Simulation summary

With rMGGAC, we obtain for Cs2MoOF5 in I4mm a maximum spin magnetic moment on a single atom of 0.910 μB.